First-principles data

β-Si3N4(0001) with 6.0 NH2 and 6.0 NH per nm², N atom (in BClH3N2; bonded to 2 H and N; donating an H bond to N) of the adsorbed product of the step N-BCl2* + N2H4 → N-BCl(NHNH2)* + HCl (earlier: BCl3 binds at N-H and loses Cl as HCl), coverage 0.67 per nm² by HSE06 ΔSCF on r2SCAN+rVV10 geometries (remark: its lab check passed, but had no case like this; the product may have lower forms) => BE(N 1s) relative to E_vac of the surface prior to adsorption (single-line experimental calibration) 403.55 eV, ΔE_B(N 1s) relative to the substrate line 3.12 eV